Q: What does r2SCAN+rVV10 give for Hf$_2$SnO$_6$ in Pbcn, no. 60?
A: The enthalpy of formation is -3.18 eV per atom.

Task: estimate the r2SCAN result for TiO2-OI in Pbca.
Answer: ρ 4.61 g/cm3, energy above the convex hull of competing phases 56 meV/atom and cohesive energy 6.73 eV per atom
When TiO2 (Pbca) is measured, the density is 4.12 g/cm³ (brookite, X-ray). When TiO2 (phase not stated) is measured, the cohesive energy is 6.45 eV per atom (heats of formation).

Q: What does r2SCAN give for Hf$_3$Se in Cmcm, no. 63?
A: The ρ is 12.76 g/cm3, the energy above the convex hull of competing phases is 64 meV/atom, the cohesive energy is 6.04 eV per atom and the density of states at the Fermi energy is 0.55 per eV per atom.

Q: What does r2SCAN+rVV10 give for Ru$_2$IrO$_7$ in C2/c, no. 15?
A: The net magnetization is 0.00 Bohr magnetons per atom.

Q: What does r2SCAN give for ThFeCH in Pmmm, no. 47?
A: The volume is 13.2 Å^3/atom.

Q: What does r2SCAN+U give for Co2Fe2VO6(PO4) in C2?
A: The largest altermagnetic band splitting is 0.33 eV, the average AM spin splitting is 0.088 eV and the energy gain of the most stable altermagnetic configuration over the lowest non-altermagnetic one is 17.1 meV per magnetic atom.

Q: What does r2SCAN give for Cs$_9$(CN)$_2$Cl$_7$ in P31m, no. 157?
A: The volume is 32.9 Å^3/atom.

Q: What does r2SCAN+rVV10 give for Cu$_2$CdMn$_3$O$_8$ in P4$_3$32, no. 212?
A: The largest atom-resolved magnetic moment is 2.57 Bohr magnetons, the saturation magnetization is 0.72 T and the energy change from FM to the most stable non-FM ordering is 4 meV per magnetic atom.

Q: What does r2SCAN+rVV10 give for FeSc$_2$TaS$_6$ in Cmc2$_1$, no. 36?
A: The net magnetization is 0.00 Bohr magnetons per atom.

Q: What does r2SCAN+U give for MgFe$_4$O$_5$ in C2/m, no. 12?
A: The enthalpy of formation is -1.74 eV per atom.

Q: What does r2SCANh give for PrY$_2$H$_6$ in Immm, no. 71?
A: The volume is 12.5 Å^3/atom.

Q: What does r2SCAN+rVV10 give for ZnGaSi$_2$P$_4$ in C2, no. 5?
A: The net magnetization is 0.00 Bohr magnetons per atom.

Q: What does r2SCAN+rVV10 give for LaBiZnO$_4$ in P2$_1$/c, no. 14?
A: The enthalpy of formation is -2.25 eV per atom.

Q: What does r2SCAN+rVV10 give for RuAu$_3$P$_3$ in P2$_1$/c, no. 14?
A: The ρ is 11.23 g/cm3, the energy above the convex hull of competing phases is 76 meV/atom, the cohesive energy is 4.38 eV per atom and the density of states at the Fermi energy is 0.18 per eV per atom.

Q: What does r2SCAN give for BaBiMnFeO$_5$ in P4/nmm, no. 129 (remark: with spin-orbit coupling)?
A: The energy above the convex hull of competing phases is 127 meV/atom.

Q: What does r2SCAN give for the (213) surface of FeNi3 in I4/mmm?
A: The surface energy σ is 2.48 J m-2.

Q: What does r2SCAN give for Mo$_2$Mn$_4$Zn$_3$Ga$_2$Al$_2$B$_2$ in Cmmm, no. 65?
A: The B$_0$ is 116 GPa.

Task: estimate the r2SCAN result for Cu$_3$Zn$_2$O$_5$ in P2, no. 3.
Answer: enthalpy of formation -1.08 eV per atom

Q: What does r2SCAN give for MoIrAl$_3$ in Cmcm, no. 63?
A: The ρ is 8.55 g/cm3, the energy above the convex hull of competing phases is 154 meV/atom, the cohesive energy is 5.21 eV per atom and the density of states at the Fermi energy is 0.51 per eV per atom.

Q: What does HSE06 give for ZnGaF$_3$ in R$\bar{3}$c, no. 167?
A: The calculated minimum direct band gap is 4.72 eV and the calculated SOC-corrected band gap is 4.72 eV.

Q: What does r2SCAN+U give for FeZrO4 in P1?
A: The ρ is 4.86 g/cm3 and the energy above the convex hull of competing phases is 73 meV/atom.

Q: What does r2SCAN give for Y4MgIrSi2 in I4/mcm?
A: The ρ is 5.65 g/cm3, the energy above the convex hull of competing phases is 75 meV/atom, the cohesive energy is 5.04 eV per atom and the density of states at the Fermi energy is 0.28 per eV per atom.

Task: estimate the r2SCAN result for ZnHfMoO6 in P21/c.
Answer: net magnetization 0.00 Bohr magnetons per atom

Q: What does r2SCAN give for Ba$_5$Zr$_2$P$_3$ in P3m1, no. 156 (remark: the magnetic order is undecided)?
A: The largest atom-resolved magnetic moment is 0.13 Bohr magnetons, the saturation magnetization is 0.06 T and the magnitude of the spin polarization at the Fermi level is 18 %.